Simulation summary

CdH2O2, atomically thin sheet by GGA-PBEsol -> average electron effective mass 0.44 m0
MoSSe, sheet, +1.5% uniaxial strain in its plane, at right angles to a shortest lattice vector by GGA-PBEsol (remark: doubtful) -> E_vac − E_VBM 6.08 eV
AlGa2N3 (Cc), -1% uniaxial strain along [100] by GGA-PBE -> mean atomic volume 11.4 Å³ per atom
orthorhombic ordered Hf0.75Zr0.25O2 (Pmm2), under uniaxial strain of +1% in the [001] direction by DFT-LDA (remark: doubtful) -> hole effective mass (harmonic mean over directions) 1.219 m0